DFT results

cubic double perovskite strontium gallium tantalate; PBEsol (remark: doubtful); m_h* (harmonic average over directions): 1.165 m_0
Ga3InSSe3 [P3m1, No. 156], under an applied pressure of 3 GPa; LDA; m_h* (harmonic average over directions): 0.151 m_0
BaCdFP [P4/nmm, No. 129]; r2SCAN; m_h* (harmonic average over directions): 0.499 m_0
LuInGa2O6 [P-3m1], on the lattice of ScInGa2O6; r2SCAN (remark: doubtful); m_h* (harmonic average over directions): 1.717 m_0